Calculated properties

GaAl3P3As (space group Pmm2) by WC -> volume per atom 21 Å^3/atom
MgZnSi (space group F-43m) by PBEsol -> volume per atom 18 Å^3/atom
Ca1 Cd4 Se4 Te1 (space group Cm) by PBEsol -> volume per atom 24 Å^3/atom
P1 Pt1 Sr1 (space group P-6m2) by PET-OMAD-S (machine-learned potential) -> volume per atom 21 Å^3/atom